Calculated properties

Compound & Space group & Functional & Result \\
\hline
LiB$_{6}$ & Pm$\bar{3}$m, No. 221 & DFT (PBE) & calculated density 1.68 g/cm3; decomposition energy ΔE$_{d}$ (compound minus competing phases) 160 meV per atom; E$_{coh}$ 5.57 eV/atom; electronic density of states at the Fermi level N(E$_{F}$) 0.16 per eV per atom \\
CaPt$_{6}$C$_{3}$ & P$\bar{6}$m2, No. 187 & DFT (r2SCAN) & calculated density 13.34 g/cm3; E$_{coh}$ 5.66 eV/atom; electronic density of states at the Fermi level N(E$_{F}$) 0.40 per eV per atom \\
Ba2Mn3As4 & Cmmm & hybrid DFT (HSE06) & calculated band gap E$_{g}$ 0.33 eV \\
BaZnSn & P63/mmc & DFT (r2SCAN) & calculated density 5.61 g/cm3; decomposition energy ΔE$_{d}$ (compound minus competing phases) -28 meV per atom; E$_{coh}$ 2.89 eV/atom; electronic density of states at the Fermi level N(E$_{F}$) 0.16 per eV per atom \\
TlDy$_{2}$SCl$_{5}$ & C2/c, No. 15 & DFT (PBE) & cell volume per atom 27.8 Å3/atom \\
KScSi$_{2}$O$_{6}$ & C2/c, No. 15 & DFT (PBE) & cell volume per atom 12.4 Å3/atom \\
K$_{2}$HgO$_{2}$ & I4/mmm, No. 139 & DFT (PBE) & calculated E$_{g}$ (direct) 2.20 eV \\
Ni2Co2O5 & C2/m & r2SCAN+U & cell volume per atom 9.8 Å3/atom \\
LiFeI$_{4}$ & I$\bar{4}$, No. 82 & r2SCAN+rVV10 & calculated density 4.23 g/cm3; E$_{coh}$ 2.71 eV/atom \\
Rb$_{2}$SbBr$_{6}$ & Fm$\bar{3}$m, No. 225 & r2SCAN+rVV10 & enthalpy of formation -1.26 eV/atom \\
Li$_{2}$BeCl$_{4}$ & Fd$\bar{3}$m, No. 227 & DFT (r2SCAN) & shear modulus μ 23.6 GPa; modulus of elasticity 59 GPa \\
CoSbS$_{3}$ & Pnma, No. 62 & r2SCAN+rVV10 & cell volume per atom 18.4 Å3/atom \\
Rb$_{2}$CrVF$_{6}$ & P4/mmm, No. 123 & r2SCAN+U & enthalpy of formation -2.96 eV/atom \\
Y$_{2}$MgGa$_{2}$ & P4/mbm, No. 127 & DFT (r2SCAN) & calculated density 4.86 g/cm3; decomposition energy ΔE$_{d}$ (compound minus competing phases) 18 meV per atom; E$_{coh}$ 3.76 eV/atom; electronic density of states at the Fermi level N(E$_{F}$) 0.58 per eV per atom \\
TaOF$_{3}$ & Cmcm, No. 63 & hybrid DFT (HSE06) & calculated band gap E$_{g}$ 4.86 eV \\
NaNpO$_{4}$ & C2/m, No. 12 & DFT (r2SCAN) & net spin moment 0.00 μ_B/atom \\